Simulation summary

Crystal & Case & Theory & Remark & Result \\
\hline
surface reaction Ru(C$_2$H$_5$)Cl(CO)$_3$* + H* ⟶ RuCl(CO)$_3$* + C$_2$H$_6$* on the Ru(0001) slab & - & harmonic transition-state theory on rev-vdW-DF2 & this method missed its lab check on barriers & log10 of the backward rate constant in s⁻¹ (300 °C, per site at unit coverages) -1.4 \\
surface decomposition of SiF$_3$I* to SiF$_3$* + I* on the Si termination of tetragonal-phase WSi$_2$(112) & - & harmonic transition-state theory on RPBE//rev-vdW-DF2 & - & log10 of the backward rate constant in s⁻¹ (300 °C, per site at unit coverages) -4.1; log10 of the reaction probability per collision from the gas (300 °C) -9.2 \\
decomposition of adsorbed SiCl$_3$CH$_3$ to adsorbed CH$_3$ and adsorbed SiCl$_3$ on the Ir(111) surface & - & harmonic transition-state theory on RPBE//rev-vdW-DF2 & only an estimate, as no saddle converged & log10 of the backward rate constant in s⁻¹ (300 °C, per site at unit coverages) -3.3; log10 of the reaction probability per collision from the gas (300 °C) -17.8 \\
reaction Ti(N(CH3)2)(Cp)* → Ti(N(CH3)2)* + (Cp)* on Si-terminated C54-TiSi2(111) & - & harmonic transition-state theory on r2SCAN+rVV10//rev-vdW-DF2 & the same calculation in rev-vdW-DF2 missed its lab check on barriers; the surface itself rearranges; no saddle, and the path may rise further & log10 of the backward rate constant in s⁻¹ (300 °C, per site at unit coverages) 4.0 \\
the reaction Co(tmeda)Cl2* → Co(CH3N(CH3)CH2CHN(CH3)CH3)Cl2* + H* on Al/Co-terminated CoAl(110) & tmeda: tetramethylethylenediamine & harmonic transition-state theory on RPBE//rev-vdW-DF2 & - & log10 of the backward rate constant in s⁻¹ (300 °C, per site at unit coverages) -11.5; log10 of the reaction probability per collision from the gas (300 °C) -26.0 \\
Al(CH$_3$)$_2$* + MoF$_6$* → Al(CH$_3$)$_2$F* + MoF$_5$* on Mo(111) & - & harmonic transition-state theory on r2SCAN+rVV10//rev-vdW-DF2 & the same calculation in rev-vdW-DF2 missed its lab check on barriers & log10 of the backward rate constant in s⁻¹ (300 °C, per site at unit coverages) -11.4 \\
dissociation of adsorbed cyclo[C(CH$_2$CH$_3$)(SiH)CHCHCHCH] into adsorbed EtCp and SiH on the Ni/Si-terminated (111) surface of NiSi & - & harmonic transition-state theory on optB88-vdW//rev-vdW-DF2 & the same calculation in rev-vdW-DF2 missed its lab check on barriers & log10 of the backward rate constant in s⁻¹ (300 °C, per site at unit coverages) 0.5 \\
AlHI$_2$* dissociation to AlI$_2$* + H* on the IrAl(110) surface exposing both Al and Ir & - & harmonic transition-state theory on RPBE//rev-vdW-DF2 & - & log10 of the backward rate constant in s⁻¹ (300 °C, per site at unit coverages) 10.8; log10 of the reaction probability per collision from the gas (300 °C) 0.0 \\
CN_ad → C$_{ad}$ + N_ad on Al/Sc-terminated Al$_3$Sc(111) & - & harmonic transition-state theory on r2SCAN+rVV10//rev-vdW-DF2 & the same calculation in rev-vdW-DF2 missed its lab check on barriers; an adsorbed atom has sunk below the surface & log10 of the backward rate constant in s⁻¹ (300 °C, per site at unit coverages) -0.9 \\
the reaction Ta(CH3)3Cl2* + Al(CH3)3* → Al(CH3)3Cl* + Ta(CH3)3Cl* on Al-terminated Al3Ta(110) & - & harmonic transition-state theory on optB88-vdW//rev-vdW-DF2 & the same calculation in rev-vdW-DF2 missed its lab check on barriers; DFT didn't follow the whole path & log10 of the backward rate constant in s⁻¹ (300 °C, per site at unit coverages) -2.5 \\
the reaction cyclo[C(CH3)(SiCl)CHCHCHCH]* → cyclo[C(CH3)(Si)CHCHCHCH]* + Cl* on Si-terminated PtSi(011) (axes b < a < c) & - & harmonic transition-state theory on rev-vdW-DF2 & this method missed its lab check on barriers & log10 of the backward rate constant in s⁻¹ (300 °C, per site at unit coverages) 7.2 \\
AlHI* dissociation to AlI* + H* on the RhAl(110) surface exposing both Al and Rh & - & harmonic transition-state theory on optB88-vdW//rev-vdW-DF2 & the same calculation in rev-vdW-DF2 missed its lab check on barriers & log10 of the backward rate constant in s⁻¹ (300 °C, per site at unit coverages) 12.0 \\
the reaction Mo(NH2)(CO)* → Mo(NH2)* + CO* on Mo/N-terminated β-Mo2N(001) & - & harmonic transition-state theory on RPBE//rev-vdW-DF2 & a lower minimum than the products' lies just after the saddle & log10 of the backward rate constant in s⁻¹ (300 °C, per site at unit coverages) 12.2 \\
hydrogen abstraction from H$_2$O* by hfac* yielding OH* and Hhfac* on the (111) face of copper & Hhfac: hexafluoroacetylacetone (enol), hfac: hexafluoroacetylacetonate & harmonic transition-state theory on rev-vdW-DF2 & this method missed its lab check on barriers & log10 of the backward rate constant in s⁻¹ (300 °C, per site at unit coverages) 10.8 \\
MoO$_2$Br$_2$* dissociation into MoO$_2$Br* and Br* on the Si-terminated (112) surface of tetragonal MoSi$_2$ with 12.1 preadsorbed O atoms per nm² & supercell area of 1.24 nm² & harmonic transition-state theory on rev-vdW-DF2 & this method missed its lab check on clean surfaces' barriers; the surface itself rearranges; the layer has a lower arrangement that the search missed; the layer rearranges into a higher form than its reference, and a lower one may exist; may include a further rebuilding of the surface & log10 of the backward rate constant in s⁻¹ (300 °C, per site at unit coverages) -4.6 \\
the reaction SiCl3F* → SiCl2F* + Cl* on Si-terminated NbSi2(10-12) & - & harmonic transition-state theory on RPBE//rev-vdW-DF2 & - & log10 of the backward rate constant in s⁻¹ (300 °C, per site at unit coverages) 1.4; log10 of the reaction probability per collision from the gas (300 °C) -12.5 \\
the reaction RhCp(CO)2* + O* → Rh(cyclo[CCHCHCHCH])(CO)2* + OH* on Rh(211) & - & harmonic transition-state theory on RPBE//rev-vdW-DF2 & the barrier may be far too high, as the path may not begin at the reactant's lowest pose & log10 of the backward rate constant in s⁻¹ (300 °C, per site at unit coverages) -2.4 \\
TiSi(210) surface reaction SiI$_3$CH$_3$* → SiI$_2$CH$_3$* + I* (Si-terminated slab, cell edges b < c < a) & - & harmonic transition-state theory on RPBE//rev-vdW-DF2 & the saddle is mainly another motion than the bond's breaking & log10 of the backward rate constant in s⁻¹ (300 °C, per site at unit coverages) 4.9; log10 of the reaction probability per collision from the gas (300 °C) -2.5 \\
SiClI$_3$* dissociation to SiClI$_2$* + I* on Ni-terminated δ-Ni$_2$Si(100) (cell axes ordered b < a < c) & - & harmonic transition-state theory on r2SCAN+rVV10//rev-vdW-DF2 & the same calculation in rev-vdW-DF2 missed its lab check on barriers; a bond is so stretched that an adsorbate may be little more than its pieces; the saddle has no imaginary mode on a rigid slab; the barrier may be too low, as DFT didn't follow the whole path; the saddle is mainly another motion than the bond's breaking & log10 of the backward rate constant in s⁻¹ (300 °C, per site at unit coverages) -8.4 \\
AlI$_3$* + CuI* -> AlI$_4$* + Cu* on Al-terminated θ-CuAl$_2$ (001) & - & harmonic transition-state theory on RPBE//rev-vdW-DF2 & an adsorbate has partly split; the surface itself rearranges; further bonds break past the saddle & log10 of the backward rate constant in s⁻¹ (300 °C, per site at unit coverages) 8.3 \\
the reaction RuO(OH)* + H* → RuO* + H2O* on Al-terminated RuAl(100) & - & harmonic transition-state theory on RPBE//rev-vdW-DF2 & a lower path, on which other bonds change too, may exist; a lower minimum than the products' lies just after the saddle; only an estimate, as no saddle converged & log10 of the backward rate constant in s⁻¹ (300 °C, per site at unit coverages) 11.7 \\
elementary step CH$_3$C* → CH$_3$* + C* on the Al-terminated (110) surface of γ-phase TiAl & - & harmonic transition-state theory on r2SCAN+rVV10//rev-vdW-DF2 & the same calculation in rev-vdW-DF2 missed its lab check on barriers; a lower minimum than the products' lies just after the saddle; the slab's lower magnetic state isn't used & log10 of the backward rate constant in s⁻¹ (300 °C, per site at unit coverages) 3.2 \\